Calculated properties

r2SCAN+rVV10 predicts that tetragonal CoNi$_{2}$In [No. 119] has a DOS within ~0.2 eV of E$_{F}$ of 1.237 states/eV per atom, a Fermi-surface average of v$_{F}$ of 1.920 10⁵ m/s, a spin polarisation in the vicinity of the Fermi level of -72.06 % and a largest on-site spin moment of 1.753 μ_B.